Calculated properties

When the point defect Pd_Al in w-aluminum nitride (net charge -1, S = 1 spin state, roughly Cs-symmetric) is calculated with r2SCAN on HSE06 geometries, the total aluminum spin population is 0.07 electrons, the total nitrogen spin population is 0.83 electrons and the total palladium spin population is 1.10 electrons.
We ran r2SCAN on HSE06 geometries on the Al_Si–Al_Si center in zircon (ZrSiO₄) (charge state -1, total spin 1/2, point group approx. Cs) (remark: this charge is never the stable one) and found that its total aluminum spin population is -0.01 electrons, its total oxygen spin population is 1.05 electrons, its total silicon spin population is 0.00 electrons and its total zirconium spin population is -0.03 electrons.
When the Si_Al–N_O center in corundum (alumina) (q = -1, S = 1/2, approximately C1 symmetry) is calculated with HSE06 (remark: this charge is never the stable one), the total aluminum spin population is 0.04 electrons, the total nitrogen spin population is 0.04 electrons, the total oxygen spin population is 0.39 electrons and the total silicon spin population is 0.53 electrons.
When the Ti_Si–Al_Si center in β-silicon nitride (q = 0, S = 1/2, approximately C1 symmetry) is calculated with r2SCAN on HSE06 geometries, the total aluminum spin population is 0.00 electrons, the total nitrogen spin population is 1.01 electrons, the total silicon spin population is -0.01 electrons and the total titanium spin population is 0.00 electrons.
We ran PBEsol on HSE06 geometries on the B_C–Al_C center in cubic diamond (carbon) (S = 1/2 center, net charge -1, symmetry ~C3v) and found that its total aluminum spin population is 0.16 electrons, its total boron spin population is 0.42 electrons and its total carbon spin population is 0.42 electrons.
When Al on Ti's site next to N on O's site in anatase TiO2 [I41/amd] (charge +1, spin 1/2, about Cs symmetry) is calculated with DD-PBE0 on HSE06 geometries, the total aluminum spin population is 0.00 electrons, the total nitrogen spin population is 0.62 electrons, the total oxygen spin population is 0.35 electrons and the total titanium spin population is 0.03 electrons.
We ran HSE06 on the V_O–Al_Ge center in quartz-type germanium dioxide (q = 0, S = 1/2, approximately C1 symmetry) and found that its total aluminum spin population is 0.00 electrons, its total germanium spin population is 0.64 electrons and its total oxygen spin population is 0.36 electrons.
When the V_O–Al_La center in hexagonal lanthanum oxide [P3̄m1, No. 164] (q = -2, S = 1, 4-coordinate O site, mean O–La distance 2.39 Å, near-C1 symmetry) is calculated with PBEsol on HSE06 geometries (remark: the ground state is unsure; probably depends on the cell's size), the total aluminum spin population is 0.00 electrons, the total lanthanum spin population is 1.21 electrons and the total oxygen spin population is 0.79 electrons.
When the W_Hf–Al_Hf center in monoclinic hafnium oxide (q = -2, S = 3/2, approximately C1 symmetry) is calculated with PBEsol on HSE06 geometries, the total aluminum spin population is 0.01 electrons, the total hafnium spin population is 0.20 electrons, the total oxygen spin population is 0.72 electrons and the total tungsten spin population is 2.08 electrons.